DFT results

r2SCAN+rVV10 run on KCuTe2 (P42/ncm) finished: mass density = 4.68 g/cm³, energy above the lowest-energy combination of other phases = 92 meV atom⁻¹, E_coh = 3.00 eV per atom
r²SCAN run on Sr4Zr3TiO12 (P-1) finished: mass density = 5.35 g/cm³, energy above the lowest-energy combination of other phases = 14 meV atom⁻¹, E_coh = 6.69 eV per atom
r²SCAN run on AlTi6GeN4 (P-6m2), no spin finished: mass density = 5.23 g/cm³, E_coh = 6.07 eV per atom, D(EF) = 0.386 per eV per atom
HSE06+D3 run on B32PN31 (Imm2) finished: mass density = 2.34 g/cm³, energy above the lowest-energy combination of other phases = 104 meV atom⁻¹